Calculated properties

compound & space group & system & method & net moment [μB per atom] \\
\hline
triclinic NaLiCuW2O8 & P1 & - & LDA+U & 0.08 \\
LaTe & - & (001) slab, about 10 Å thick, with Ce for the outermost La & GGA-PBE & 0.42 \\
delta-FeSe & - & - & DFT-LDA & 1.05 \\
Co & - & (0001) slab, about 14 Å thick, with Rh for the outermost Co & GGA-PBE & 1.36 \\
tetragonal CaMn$_{2}$Ge$_{2}$ (100) & I4/mmm & 5.9 Å film & GGA-PBE & 1.05 \\
TiSi & - & (001) slab, about 10 Å thick, with Al for the outermost Si & AM05 & 0.14 \\
monoclinic Ti$_{2}$Cl$_{3}$Br$_{3}$ & Pm & - & PBE+D3(BJ) & 0.04 \\
orthorhombic Zn$_{2}$Ni$_{2}$TiSiO$_{8}$ & Imm2 & - & HSE06 hybrid DFT & 0.29 \\
B2 NiMn & Pm-3m & - & GGA-PBEsol & 2.14 \\
CoRhAgCu & P1 & - & GGA-PBEsol & 0.61 \\
Fe4AlGaO8 & F-43m & - & GGA-PBEsol & 1.29 \\
VO$_{2}$(R) & - & - & DFT-LDA & 0.29 \\